Computed values

dissociative electron attachment to gas-phase ZrCl(OH)$_{2}$ forming OH⁻ and ZrCl(OH) was studied in B2GP-PLYP-D3(BJ)//ωB97X-D3(BJ) (remark: not checked against measurements; a ground state's spin is unsure), where its thermochemical threshold at 0 K equals 3.99 eV.
gaseous SnH2(OH) (name: dihydrido(hydroxo)tin) was studied in binary-encounter-Bethe (BEB) theory on Hartree-Fock orbitals with an ωB97M-V threshold (remark: not checked against measurements), where its electron-impact ionization rate constant (Maxwellian EEDF, T$_{e}$ = 2 eV) equals 3.1e-16 m³/s, its electron-impact ionization rate constant (Maxwellian EEDF, T$_{e}$ = 3 eV) equals 2e-15 m³/s, its electron-impact ionization rate constant (Maxwellian EEDF, T$_{e}$ = 5 eV) equals 1.1e-14 m³/s and its electron-impact ionization rate constant (Maxwellian EEDF, T$_{e}$ = 10 eV) equals 5e-14 m³/s.
Within hybrid DFT (HSE06), interstitial B inside the layer in free-standing monolayer 2H-MoS2 (remark: the same atoms are lower as another defect; such sites, shapes and spins missed their lab check) is found to have a net spin magnetic moment (q = +1) of 0.0 Bohr magnetons, a separation between the B atom and its closest neighbour, S, for q = +1 of 1.72 angstrom, a q$_{Bader}$(B), charge state +1 of 0.93 e, a net spin magnetic moment (q = 0) of 1 Bohr magnetons, a separation between the B atom and its closest neighbour, S, for q = 0 of 1.73 angstrom and a q$_{Bader}$(B), charge state 0 of 1.06 e.
gadolinium- and silicon-doped Pca2_1 HfO$_{2}$ with the two dopants on 6.25% and 3.12% of the cation sites respectively and 1.56% of the O sites vacant for charge compensation (cell and ions relaxed to zero stress, single Hf$_{29}$Gd$_{2}$SiO$_{63}$ SQS cell) was studied in r²SCAN+rVV10, where its average effective coordination number of O equals 3.2 and its average bond length of O equals 2.100 angstrom.
the gas-phase dissociative ionization e⁻ + Hacnac → CH3NHC(CH2)CHC(O)CH3 + H⁺ + 2 e⁻ (parent molecule: 4-methylamino-3-penten-2-one) was studied in ωB97M-V//ωB97X-D3(BJ), where its thermochemical threshold at 0 K equals 17.33 eV.
the ring-opening reaction between aqueous HF$_{2}$⁻ and the strained-SiO$_{2}$ model compound SiF$_{2}$O(SiH$_{2}$O) via Si–O scission at SiF$_{2}$-O (1 M etchant, 3 more waters treated explicitly, associative channel) was studied in ωB97M-V/C-PCM//B3LYP-D4 (remark: this method missed its lab check; no saddle was found, so a constrained structure stands in for it), where its activation free energy from the separated reactants to the first transition state (Si–O bond formation) at 25 °C equals 35.3 kJ mol⁻¹.
the reaction Co(iPr-dad)2* → Co(CH3CH(CH3)NCHCNCH(CH3)CH3)(iPr-dad)* + H* on Si-terminated CoSi2(111) (iPr-dad: 1,4-diisopropyl-1,4-diazabutadiene) was studied in RPBE//rev-vdW-DF2, where its transition-state energy relative to the gas-phase reactant equals 1.35 eV.
Within DFT (r2SCAN), fcc Cu(110) substrate with a thin melt-and-quench Cu$_{2}$O coating (layer loading 39 atoms per square nanometre, mean of 2 model structures, 108 Å² cell in plane) (remark: not checked against measurements; a learned potential made the layer) is found to have a fraction of reflected electrons with conserved in-plane wavevector of 0.35 and an interband share of electron reflection of 0.00.
The reaction [C2H5O]* + HfCl4 → Cl* + [C2H5O]HfCl3 at a full inhibitor layer of ethanol (bound by EtOH + OH* → C2H5O* + H2O; 4.1 per nm²) on amorphous TiO$_{2}$ surface bearing 4.1 OH groups per nm² (A = 1.46 nm² per cell) was studied in r²SCAN+rVV10 (remark: not checked against measurements; one patch of a glass that a learned potential made), where its reaction energy including product desorption, relative to the separated reactants equals -0.07 eV.
Within LAK on r²SCAN geometries, an In atom (bonded to 5 O; 3.82 Å from the defect) at interstitial H (charge -1; as H on metal; nearest metals In at 1.8 Å, In at 2.0 Å, In at 2.8 Å, In at 3.2 Å and In at 3.3 Å) in In$_{2}$O$_{3}$ (amorphous) (remark: such values missed their lab check, which had only other elements; a learned potential made the glass; usually not the lowest form at this charge) is found to have a QCC C_Q for In-115 of 338 MHz.
Within LAK on r²SCAN geometries, an O atom (bonded to 1 Ga and 2 Zn; 3.71 Å from the defect) at interstitial H (charge -1; as a hydroxyl; nearest metals Zn at 2.4 Å, Zn at 2.4 Å, Zn at 2.5 Å, In at 2.7 Å and Ga at 2.8 Å) in amorphous InGaZnO4 (remark: such values missed their lab check; a learned potential made the glass; metals trap two of the electrons, and in HSE06 such forms are almost never as stable as charge +1; includes a lasting rearrangement of the glass) is found to have a C_Q (e²qQ/h) of ¹⁷O of 4.23 MHz.
the dissociation of adsorbed COH into adsorbed CO and H on Mo(321) was studied in RPBE//rev-vdW-DF2 (remark: not checked against measurements), where its Δ$_{r}$E for separately adsorbed species equals -1.24 eV.